Within r2SCAN+rVV10, CsAg2YBr6 [R3] is found to have a number of electrons in occupied 5p states per Cs atom of 6.0, a band center ε_5p − E_VBM of occupied Cs states of -7.55 eV, a number of electrons in occupied 4d states per Ag atom of 9.9, a band center ε_4d − E_VBM of occupied Ag states of -2.38 eV, a number of electrons in occupied 4d states per Y atom of 1.6 and a number of electrons in occupied 4p states per Br atom of 5.5. Within r2SCAN meta-GGA, C15 LaOs2 [Fd-3m] is found to have a free-carrier plasma frequency of 4.15 eV, a r.m.s. Fermi speed of 3.48 ×10⁵ m/s and a ρ0λ product of 11.1 ×10⁻¹⁶ Ω m².